Calculated properties

ordered Sn1.5Ge0.5SiN4 [#6], neutral N vacancy (V_N) (site 3 of 8), pure-element reservoirs, 28-atom supercell by PET-OMat-S (machine-learned potential) => formation energy 1.64 eV
ordered In0.8Al0.2P [#8], neutral In vacancy (V_In) (site 1 of 4), pure-element reservoirs, 30-atom supercell by PBEsol => formation energy 4.36 eV